Calculated properties

| formula | case | theory | remark | ⁷¹Ga quadrupolar coupling constant C_Q [MHz] |
|---|---|---|---|---|
| amorphous InGaZnO4 | Ga atom (bonded to 4 O at 1.84 to 1.88 Å), defect-free, quenched sample 6 | LAK on r²SCAN geometries | such values missed their lab check; a learned potential made the glass | 16.5 |